Computed values

Q: What does PBEsol on r2SCAN geometries give for an additional nickel atom in the amorphous Si4O5N2 matrix (lowest-energy site per supercell, averaged over supercells) (remark: not checked against measurements; a learned potential made the glass)?
A: The transition level above valence band (+2/+1) is 0.02 eV, the transition level above valence band (+1/0) is 1.13 eV and the transition level above valence band (0/-1) is 2.90 eV.

Task: estimate the DD-PBE0 on r2SCAN geometries result for an extra Ti atom in amorphous HfO2 (charge +4, Fermi level at mid-gap, mean over cells' lowest sites) (remark: not checked against measurements; a learned potential made the glass).
Answer: solution energy (against a free Ti atom) -8.15 eV

Q: What does all-electron r2SCAN ΔSCF on r2SCAN+rVV10 geometries give for a Si atom (bonded to 4 I) of gaseous silicon tetraiodide (SiI4) (isolated molecule)?
A: The core-level Si 2p3/2 binding-energy shift (relative to Si bonded to 4 H in gaseous SiH4) is 1.55 eV.

Q: What does ωB97M(2) with measured sublimation enthalpies give for the reaction Ir(hfac)(CO)2(g) + 5/3 O3(g) → Ir(s) + 5/2 CF2O(g) + 2 CO2(g) + 5/2 CO(g) + HF(g) (hfac: hexafluoroacetylacetonate) (remark: the same calculation in ωB97M-V missed its lab check)?
A: The reaction enthalpy at 298 K is -12.35 eV.

Task: estimate the PBEsol ΔSCF on r2SCAN+rVV10 geometries result for an O atom (in C2H3O2; bonded to C, and to Zr of the surface) of reacted acetic acid (split into C2H3O2 (on Zr) and H (on O)) on OH-terminated m-ZrO2(001) (7.5 bridging OH nm⁻²) (at a coverage of 0.93/nm²) (remark: not checked against measurements; other products may be lower).
Answer: core-level O 1s binding-energy shift (relative to O bonded to C in gaseous AcOH) -1.62 eV

Q: What does DLPNO-CCSD(T)/CBS//B3LYP-D4 plus ωB97M-V/SMD solvation give for the reaction of SiF3(Si(GeH3)2(SiH3)) with HF in water to yield SiF4 and SiH(GeH3)2(SiH3) (1 M undissociated species in pure water, implicit solvent only) (remark: checked against only a few measurements; the continuum hydrates HF too weakly)?
A: The Gibbs energy of reaction at 25 °C is -119.9 kJ/mol.

Task: estimate the ωB97X-D3(BJ) result for gaseous SiCl2(PMe3)⁻ (doublet, in loosely held pieces, anion of: dichloro(trimethylphosphine)silicon).
Answer: zero-point energy 3.168 eV

Task: estimate the HSE06 on r2SCAN geometries result for F-43m InSb containing 4.5×10²⁰ cm⁻³ of B_In defects (3.12% of In sites) (periodically repeated neutral impurity, at the pure host's r2SCAN+rVV10 lattice constants, SOC not included) (remark: not checked against measurements).
Answer: shift of the valence band edge on doping (aligned at the host's cores) -0.004 eV, spectral weight kept by the valence band edge 96 %, share of the valence band edge on B 0.3 %, shift of the conduction band edge on doping (aligned at the host's cores) -0.154 eV, spectral weight kept by the conduction band edge 91 % and share of the conduction band edge on B 2.7 %

Q: What does rev-vdW-DF2 give for atomic H adsorbed on Si-terminated MnP-type RhSi(011) (axes b < a < c) precovered with 12.6 H per nm² (1.58 nm² cell)?
A: The shortest bond from adsorbate H to surface Rh is 1.59 Å.

Q: What does PBEsol (partly with r2SCAN force constants) + T-matrix give for a Hf dopant on a Ge site (Hf(Ge)) in rutile GeO2 (charge-neutral) (remark: not checked against measurements)?
A: The lowest resonant phonon-scattering frequency (sharp or broad, from the scattering phase shifts) is 1.7 THz.

Task: estimate the PBEsol on HSE06 geometries result for the Lu-Lu pair (Lu(Hf)–Lu(Hf)) in monoclinic HfO2 (spin-1/2 center with charge -1 and roughly C1 symmetry) (remark: this charge is never the stable one).
Answer: net spin on all the Hf atoms -0.03 electrons, net spin on all the Lu atoms 0.02 electrons and net spin on all the O atoms 1.01 electrons

Q: What does LAK on r2SCAN geometries give for an O atom (bonded to 4 Zn; 2.92 Å from the defect) at interstitial H (charge -1; as H on metal; nearest metals Zn at 1.6 Å, Zn at 1.8 Å, Zn at 2.5 Å, In at 2.9 Å and Zn at 3.3 Å) in amorphous In-Zn oxide (In:Zn = 1:2) (remark: such values missed their lab check; a learned potential made the glass; usually not the lowest form at this charge)?
A: The quadrupole coupling C_Q of ¹⁷O is -1.43 MHz.

Task: estimate the PBEsol result for the Ta-vacancy pair (Ta(Ni)–V(Ni)) in Ni (lowest-energy structure on the migration pathway) (remark: the same calculation in RPBE missed its lab check).
Answer: relaxation volume 2.0 Å³

Task: estimate the one-shot HSE06 on r2SCAN+rVV10 orbitals and geometries result for a free-standing (110) slab of polar orthorhombic (Pca21) Hf0.5Zr0.5O2 with 8 cation layers (alternating hafnium and zirconium planes, polar along c, oxygen atoms added in peroxide form, 1 for every 37 Å² of each face) (remark: not checked against measurements).
Answer: surface energy (mean of both faces, relative to the crystal and free O2 at 0 K) 1.65 J/m2, energy relative to the bulk monoclinic (P21/c) phase and free O2 at 0 K 541.0 meV per cation, energy of the crystal that it was cut from relative to the bulk monoclinic (P21/c) phase 66.7 meV per cation, energy change from the bare film (per O added as a peroxide, taking up O2, negative if favorable) 0.136 eV and change in ionisation energy from the bare film (from the bulk band edge, mean of both faces) 1.24 eV

Q: What does r2SCAN on PBEsol geometries give for randomly placed Cu atoms on Co sites in CoSi2 (Fm-3m) (5.8 per 100 lattice sites, or 17% of the Co sites)?
A: The density of states at the Fermi level is 0.23 states/(eV atom).

Task: estimate the transition-state theory on r2SCAN+rVV10 result for the reaction F* + H* → HF(g) (recombinative desorption) at two top atoms that face each other across a trough (Ge-F and Ge-H) on otherwise H-passivated Si(110) surface (1.25 nm² surface cell) (remark: this method missed its lab check on barriers; the products lie above the transition state).
Answer: log10 of the rate constant of crossing the barrier in s⁻¹ (400 °C) -0.4, log10 of the rate constant of crossing the barrier in s⁻¹ (600 °C) 3.0, log10 of the rate constant of crossing the barrier in s⁻¹ (800 °C) 5.1 and log10 of the rate constant of crossing the barrier in s⁻¹ (1000 °C) 6.5